Simulation summary

## Ba2Fe3CuGa10 [Cm]
r²SCAN results
density of states N(E) averaged over approximately E<sub>F</sub> ± 0.4 eV: 0.467 states/eV per atom
spin polarization near the Fermi level: -36.87 %
maximum spin magnetic moment on a single atom: 2.219 μB

## PtCuNi<sub>2</sub>Co [C2]
SOGGA results
density of states N(E) averaged over approximately E<sub>F</sub> ± 0.4 eV: 1.229 states/eV per atom
spin polarization near the Fermi level: -54.87 %
maximum spin magnetic moment on a single atom: 1.806 μB

## CuPtZr<sub>4</sub> [P4/mmm], neutral point defect Va<sub>Cu</sub>, 24-atom supercell
r2SCAN+SOC results
density of states N(E) averaged over approximately E<sub>F</sub> ± 0.4 eV: 0.720 states/eV per atom

## Cu<sub>4</sub>NiCo<sub>7</sub> [P3m1], point defect Pd<sub>Co</sub> (site 4 of 7), Pd doping level: 14.3%
LDA (VWN) results
density of states N(E) averaged over approximately E<sub>F</sub> ± 0.4 eV: 0.844 states/eV per atom
spin polarization near the Fermi level: -45.62 %
net spin magnetisation per cell: 10.3 μB
maximum spin magnetic moment on a single atom: 1.748 μB

## Co<sub>3</sub>Se<sub>4</sub> [I4<sub>1</sub>/amd], point defect Sb<sub>Se</sub>, 1 in every 16 substituted
r2SCAN+SOC results
density of states N(E) averaged over approximately E<sub>F</sub> ± 0.4 eV: 0.730 states/eV per atom

## Ga<sub>2</sub>PdRu [Fm-3m], neutral point defect Ga<sub>Ru</sub>, 32-atom supercell
HSE06 results
density of states N(E) averaged over approximately E<sub>F</sub> ± 0.4 eV: 0.330 states/eV per atom

## Si7C [Pm]
r2SCAN+SOC results
density of states N(E) averaged over approximately E<sub>F</sub> ± 0.4 eV: 0.071 states/eV per atom

## A15 SnTa<sub>3</sub>
LDA results
density of states N(E) averaged over approximately E<sub>F</sub> ± 0.4 eV: 1.049 states/eV per atom

## AuRhSr<sub>2</sub>N [P4/mmm]
GAM results
density of states N(E) averaged over approximately E<sub>F</sub> ± 0.4 eV: 0.436 states/eV per atom

## rock-salt InAs [Fm-3m], point defect Si<sub>In</sub>, Si doping level: 25%
PBEsol results
density of states N(E) averaged over approximately E<sub>F</sub> ± 0.4 eV: 0.461 states/eV per atom

## GaNi<sub>2</sub>Si [P4/mmm], point defect Zn<sub>Ni</sub>, 1 in every 16 substituted
SOGGA results
density of states N(E) averaged over approximately E<sub>F</sub> ± 0.4 eV: 0.270 states/eV per atom

## RuLa<sub>3</sub>Te<sub>2</sub> [I4/mmm]
PBEsol results
density of states N(E) averaged over approximately E<sub>F</sub> ± 0.4 eV: 0.517 states/eV per atom